Calculated properties

| compound | symmetry | case | theory | remark | result |
|---|---|---|---|---|---|
| BaNi2P2 | I4/mmm | - | r2SCAN | - | net magnetization 0.0 μB/atom |
| Tl2Hg2ZnS4 | Ibam | - | r²SCAN+rVV10 | - | density ρ 7.54 g/cm^3; ΔE vs. competing phases 28 meV/atom; cohesive energy (E_coh) 2.68 eV atom⁻¹ |
| Li8ZrW6N12 | C2/m | - | r2SCAN | - | atomic volume 9 Å3/atom |
| Gd3ScO6 | Cmc21 | - | r2SCAN | the magnetic order is undecided | maximum local moment m_max 6.86 Bohr magnetons; saturation magnetization 0.00 T; energy change from FM to the most stable non-FM ordering -4 meV per magnetic atom |
| ScGeTe | P4/nmm | - | r²SCAN+rVV10 | - | density ρ 6.18 g/cm^3; cohesive energy (E_coh) 4.49 eV atom⁻¹; DOS at the Fermi level 0.46 per eV per atom |
| CaOs4B4 | P4_2/n | - | r2SCAN | - | elastic shear modulus 93 GPa; tensile modulus 248 GPa |
| Os4Te3Se2S3 | R3 | - | r²SCAN+rVV10 | - | net magnetization 0.0 μB/atom |
| LiAgSe | P6_3/mmc | - | r²SCAN+D4 | - | density ρ 5.63 g/cm^3; ΔE vs. competing phases 158 meV/atom |
| orthorhombic MgSiN2 | - | - | r2SCAN | - | electronic contribution to the dielectric constant 4.07; frequency of the lowest Γ-point optical mode 223 cm⁻¹; highest Γ-point phonon frequency including LO–TO splitting 1038 cm⁻¹ |
| Pd8Te | I4/mmm | - | r2SCAN | - | atomic volume 16 Å3/atom |
| Zr4O5N2 | Fmm2 | - | r2SCAN | - | elastic shear modulus 97 GPa; tensile modulus 250 GPa |
| CuAu2TaTe4 | P-42m | temperature: 300 | r2SCAN | - | r2SCAN-BTE phonon thermal conductivity at 300 K, maximised over all directions 2.34 W/m·K; direction-averaged phonon thermal conductivity of the isotopically pure crystal at 300 K from the Boltzmann transport equation with r2SCAN 2.23 W/m·K; relative weight of four-phonon processes in the scattering of heat-conducting phonons at 300 K (r2SCAN Boltzmann transport) 13.1 %; cutoff MFP giving half of the total lattice thermal conductivity at 300 K by the BTE with the r2SCAN meta-GGA 135.6 nm; lattice thermal conductivity κa at 300 K from r2SCAN BTE calculations 2.16 W/m·K; component of the lattice thermal conductivity tensor along b at 300 K (DFT-r2SCAN, BTE) 2.16 W/m·K |